Calculated properties

Formula; Space group; Case; Method; E_vac − E_VBM [eV]; experimental value
Al1 Ga2 In1 P4 (010) surface; Cm, monoclinic; 4.0 Å thick film; PBE0@PBE; 6.5; -
Bi2 Mg1 Ni2 Ti1 (11-20) surface; R3m, rhombohedral; 4.3 Å thick film; PW91; 4.2; -
TiSnS4; Imma; (110) surface, 5.0 Å film; r2SCAN meta-GGA; 6.2; -
indium antimonide-I (110) surface; -; 9.1 Å thick film; DFT-LDA; 4.7; ionisation energy = 4.77 eV (single crystal, (110) face, photoelectric threshold)
Mo1 O4 W1; Cm, monoclinic; sheet, layer number N = 1; HSE06@PBE; 6.9; -
Al1 As2 B1 (11-20) surface; R3m, rhombohedral; 3.7 Å thick film; DFT (PBE); 5.5; -
Hg1 N2 Ti1 (11-20) surface; P3m1, trigonal; 3.4 Å thick film; HSE06 hybrid DFT; 5.1; -
beta-NaFeO2-type zinc germanium nitride (010) surface; -; 9.6 Å thick film; DFT (PBEsol); 6.0; -